DFT results

- MgCdSe2 (R3m): r2SCAN + SOC valence-band split-off energy 0.34 eV, spin-splitting energy ΔE (VB) 0.00 meV, conduction-band spin splitting Δ_c 0.00 meV, conduction-band spin-splitting constant α 0.06 eV Å
- Bi3GaO6 (P21/c, #14): DFT (r2SCAN) bulk modulus K 140 GPa
- CsKSn2O3 (R-3m): r2SCAN + SOC spin-splitting energy ΔE (VB) 0.00 meV, VB spin-splitting coefficient α 0.00 eV Å, conduction-band spin splitting Δ_c 0.00 meV, conduction-band spin-splitting constant α 0.00 eV Å
- CoRh2Zn (Fm-3m, #225): DFT (r2SCAN) L* (CIELAB colour) 84, CIELAB a* 1, CIE b* 2, chroma C* 3
- C22H18CuN2O18Yb2 (P-1, #2): r2SCAN+rVV10 Bader volume averaged over N sites 12.3 Å³, Bader volume averaged over H sites 5.2 Å³, Bader volume averaged over Yb sites 11.9 Å³, Bader volume averaged over Cu sites 10.0 Å³, Bader volume averaged over C sites 7.8 Å³, Bader volume averaged over O sites 16.2 Å³
- K2Pb(BO3)2 (R-3m, #166): DFT (r2SCAN) electron effective mass m_n* (density of states) 0.41 m_0, N_c at 300 K 6.6e+18 cm⁻³, energy separation to the next conduction band 4.36 eV, hole eff. mass 1.7 m_0, valence band DOS mass 2.6 m_0, effective density of states for holes at T = 300 K 1.1e+20 cm⁻³
- nickel carbonate (NiCO3) (R-3c, #167): r2SCAN+U ΔE_f -1.51 eV atom⁻¹; vs observed: formation enthalpy -664 kJ/mol (298 K)
- C11H13BrO3 (C2): r2SCAN+rVV10 electron effective mass m_n* (density of states) 4.8 m_0, N_c at 300 K 2.7e+20 cm⁻³, energy separation to the next conduction band 0.03 eV, hole eff. mass 18 m_0, valence band DOS mass 9.2 m_0, effective density of states for holes at T = 300 K 7e+20 cm⁻³
- β-calcium formate: r2SCAN+rVV10 1s orbital population per H atom (occupied states) 0.8, centroid of the occupied H 1s PDOS (E_VBM = 0) -5.13 eV, 2p orbital population per C atom (occupied states) 1.9, centroid of the occupied C 2p PDOS (E_VBM = 0) -5.52 eV, 2p orbital population per O atom (occupied states) 4.8, centroid of the occupied O 2p PDOS (E_VBM = 0) -2.59 eV
- Sc4RuPd2In (R-3m): DFT (r2SCAN) shear elastic modulus 37.5 GPa, modulus of elasticity in tension 101 GPa, ν 0.35, calculated density 6.80 g/cm³, bulk modulus 109 GPa, universal anisotropy 0.37
- Ni9In2Sb (P4/mmm, #123): DFT (r2SCAN) minimum Ni–Ni interatomic distance 2.59 Å, NN Ni–Sb separation 2.59 Å, NN Ni–In separation 2.61 Å
- HfSi2 (Fddd): DFT (r2SCAN) ρλ along the worst axis 14.5 ×10⁻¹⁶ Ω m²
- Cs5BaBr6 (C2/m, #12): r2SCAN+rVV10 zz component of the Ba electric-field-gradient tensor in its principal axis system 0.75 ×10²¹ V/m², Ba-site field-gradient asymmetry parameter 0.27, Ba quadrupolar coupling magnitude 4.31 MHz, highest NQR transition frequency for Ba 2.18 MHz
- BaFeF4 (Cmc21, #36): GW (G₀W₀@r2SCAN) computed energy gap 5.23 eV
- MgAu7 (I4/mmm, #139): DFT (r2SCAN) zz component of the Mg electric-field-gradient tensor in its principal axis system -0.04 ×10²¹ V/m²
- Cd6RhO8 (Fm-3m, #225): DFT (r2SCAN) Cd 4d partial density of states at the Fermi level per eV per Cd atom 0.014, Rh 4d partial density of states at the Fermi level per eV per Rh atom 1.73, O 2p partial density of states at the Fermi level per eV per O atom 0.16
- C4H4O6Pb (P212121, #19): r2SCAN shifted to the HSE06 gap + SOC static refractive index n(0) 1.82, ion-clamped dielectric constant 3.30, n at 589 nm 1.85, zero-frequency electronic birefringence Δn(0) 0.085, 589 nm birefringence 0.090, ν_d 36
- C13H17BrN2O (P21, #4): r2SCAN+rVV10 hole effective mass along the b axis 10 m_0, effective mass of holes at 3° to the a-axis 12 m_0
- NbNi14Cu (P4/mmm): DFT (r2SCAN) zz component of the Nb electric-field-gradient tensor in its principal axis system -2.82 ×10²¹ V/m², Nb-site field-gradient asymmetry parameter 0.00, Nb quadrupolar coupling magnitude 21.8 MHz, highest NQR transition frequency for Nb 3.64 MHz, zz component of the Cu electric-field-gradient tensor in its principal axis system -0.03 ×10²¹ V/m²
- Cu15Si4 (I-43d, #220): DFT (r2SCAN) electronic density of states at the Fermi level N(E_F) 0.20 per eV per atom
- ordered In0.5Ga0.5F2 (C2/m, #12): DFT (r2SCAN) average In Bader charge 0.94 e, average Ga Bader charge 2.22 e, average F Bader charge -0.79 e
- Ir2B (Fdd2, #43): DFT (r2SCAN) average Ir Bader charge -0.14 e, average B Bader charge 0.28 e
- CsRbSiTe2S (C2/m, #12): r2SCAN+rVV10 shifted to the HSE06 gap direct optical absorption onset E_onset at 1 μm⁻¹ 3.21 eV, computed energy difference ΔE (absorption onset minus band gap) 0.41 eV, direct optical absorption onset E_onset at 10 μm⁻¹ 3.43 eV, absorption coefficient at 589 nm from direct transitions 0.00 per μm, ideal solar cell efficiency for a 0.5 μm thick absorber with direct absorption only 2.8 %
- Cs3K(SeO3)2 (P-3m1, #164): DFT (r2SCAN) conduction-band effective mass 2.60 m_0
- Cs2NpBr4Cl2 (C2/m, #12): r2SCAN+U Bader volume averaged over Cs sites 40.0 Å³, Bader volume averaged over Np sites 19.0 Å³, Bader volume averaged over Br sites 40.5 Å³, Bader volume averaged over Cl sites 34.9 Å³
- V3PtC (Pm-3m): DFT (r2SCAN) zz component of the V electric-field-gradient tensor in its principal axis system -10.0 ×10²¹ V/m², V-site field-gradient asymmetry parameter 0.04, V quadrupolar coupling magnitude 12.6 MHz, highest NQR transition frequency for V 2.70 MHz, zz component of the C electric-field-gradient tensor in its principal axis system 0.03 ×10²¹ V/m²
- La2PtCu5 (Cmcm, #63): DFT (r2SCAN) ρλ along the worst axis 35.4 ×10⁻¹⁶ Ω m²
- Pt2SnSb (P-6m2), 119Sn Mössbauer spectrum: DFT (r2SCAN) chemical isomer shift of tin relative to SnO2 or CaSnO3 1.73 mm/s, quadrupole splitting ΔE_Q of Sn -0.50 mm/s, zz component of the Sn electric-field-gradient tensor in its principal axis system 5.99 ×10²¹ V/m², Sn-site field-gradient asymmetry parameter 0.00
- Ag3InCl8 (C2/m, #12): r2SCAN+rVV10 average Ag Bader charge 0.78 e, average In Bader charge 1.73 e, average Cl Bader charge -0.51 e
- KGaPaBr6 (P-31c, #163): r2SCAN+rVV10 3p orbital population per K atom (occupied states) 6.0, centroid of the occupied K 3p PDOS (E_VBM = 0) -14.06 eV, 4s orbital population per Ga atom (occupied states) 2.0, centroid of the occupied Ga 4s PDOS (E_VBM = 0) -3.89 eV, 4p orbital population per Ga atom (occupied states) 0.9, 6d orbital population per Pa atom (occupied states) 2.2
- PuOsB2 (Pnma): DFT (r2SCAN) volume magnetization μ_0M 0.98 T, DOS spin polarization at E_F 42 %
- ScFe4Si2 (Pnnm): DFT (r2SCAN) C11 196 GPa, C12 114 GPa, C13 115 GPa, C22 220 GPa, C23 62.0 GPa, C33 254 GPa